Simulation summary

r²SCAN run on Cl segregant at the O-terminated Cu(111)/α-Al2O3(0001) coincidence interface, solute at an Cu site, 2.8 Å from the interface plane, 0.72 nm² of interface per solute atom, matching 13:4 surface unit cells, rotated 13.9°, Al2O3 at -4.2% and -4.2% strain (remark: not checked against measurements; an idealized interface, with no sites tried inside the Al2O3; the host has moments that may be an artifact) finished: solute binding energy relative to a substitutional site in bulk Cu, negative if bound = -0.50 eV
r²SCAN run on Sb at the coincidence interface of Cu(111) with Ta-terminated trigonal Ta2N(0001), substituting on the most compressed Cu site, one solute atom per 0.72 nm², matched at 13:9 surface cells, rotated by 13.9°, Ta2N strained by -1.2% and -1.2% (remark: not checked against measurements; an idealized interface, with no sites tried inside the Ta2N) finished: solute binding energy relative to a substitutional site in bulk Cu, negative if bound = 0.50 eV
r²SCAN run on Sc at the coincidence interface of Cu(111) with bcc Ta(110), substituting on the most open Cu site, one solute atom per 0.78 nm², matched at 14:10 surface cells, rotated by 10.2°, Ta strained by 3.1% and -2.7% (remark: not checked against measurements; an idealized interface, with no sites tried inside the Ta) finished: solute binding energy relative to a substitutional site in bulk Cu, negative if bound = -0.01 eV
r²SCAN run on Si at the Σ7 (111) twist grain boundary in fcc Cu, substituting on the most compressed Cu site, one solute atom per 1.16 nm² (remark: this method missed its lab check) finished: solute binding energy relative to a substitutional site in bulk Cu, negative if bound = -0.01 eV
r²SCAN run on Pd-segregated Cu(111)/wz-AlN(0001) coincidence interface, Al-terminated, solute at an Cu site, 3.2 Å from the interface plane, 0.72 nm² of interface per solute atom, matching 13:9 surface unit cells, rotated 13.9°, AlN at -2.2% and -2.2% strain (remark: not checked against measurements; an idealized interface, with no sites tried inside the AlN) finished: solute binding energy relative to a substitutional site in bulk Cu, negative if bound = -0.07 eV
r²SCAN run on Sc at the Cu/β-Si3N4 coincidence phase boundary, (111) plane of Cu against (0001) plane of β-Si3N4, interfacial solute density of one atom per 0.50 nm², 9:1 surface cells in coincidence at 0°, Si3N4 side strained by -0.3% and -0.3% (remark: not checked against measurements; an idealized interface, with no sites tried inside the Si3N4) finished: solute binding energy at the most stable site relative to a substitutional site in bulk Cu, negative if bound = -1.54 eV
RPBE run on W impurity at the coincidence interface of (111)-oriented Cu and (0001)-oriented Ru, one solute per 0.72 nm² of interface, lattice-matched at 13:12 surface cells with a 16.1° twist, mismatch strain of -2.7% and -2.7% taken up by Ru (remark: not checked against measurements; an idealized interface, with no sites tried inside the Ru) finished: solute binding energy at the most stable site relative to a substitutional site in bulk Cu, negative if bound = -1.41 eV
r²SCAN+rVV10 run on Co at the coherent Cu(111)–2 ML h-BN interface, substituting at the most open Cu lattice site, areal density one solute per 0.66 nm², 1:1 cell matching, rotation angle 0°, BN in-plane strains of 0.7% and 0.7% (remark: not checked against measurements; an idealized interface, with no sites tried inside the BN) finished: solute binding energy relative to a substitutional site in bulk Cu, negative if bound = 0.18 eV
r²SCAN run on In at the coincidence boundary between Cu (001) and TiN (001), interfacial solute density of one atom per 0.83 nm², 13:9 surface cells in coincidence at 33.7°, TiN side strained by 1.5% and 1.5% (remark: not checked against measurements; an idealized interface, with no sites tried inside the TiN) finished: solute binding energy at the most stable site relative to a substitutional site in bulk Cu, negative if bound = -0.84 eV
r²SCAN+rVV10 run on Ta solute at the Cu(111)∥BLG coincidence-lattice interface, one solute atom per 0.66 nm², matched at 12:13 surface cells, rotated by 16.1°, graphene strained by -1.5% and -1.5% (remark: not checked against measurements; an idealized interface, with no sites tried inside the graphene) finished: solute binding energy at the most stable site relative to a substitutional site in bulk Cu, negative if bound = -0.01 eV